First-principles data

1. Y2ScAlO6 in P-6m2: PBEsol V/N 13 Å^3/atom